Simulation summary

SiH4 adsorbed on Si-terminated PtSi(011) (axes b < a < c) precovered with 10.1 F per nm² (1.58 nm² of surface per periodic cell) was studied in rev-vdW-DF2 (remark: the surface itself rearranges; the layer rearranges into a lower form than its reference; an adsorbed state may be short-lived; it may split as it lands; the layer has a lower arrangement that the search missed; may include a further rebuilding of the surface), where its Si-H bond length within the adsorbate equals 1.49 Å.

SiH4 adsorbed on a silicon-terminated Mo3Si(110) slab precovered with 6.7 iodine atoms per nm² (1.35 nm² of surface per periodic cell) was studied in rev-vdW-DF2 (remark: an adsorbed state may be short-lived), where its Si-H bond length within the adsorbate equals 1.49 Å.